1. PdSrBr6 (space group R-3): TASK conduction-band effective mass 2.35 m_0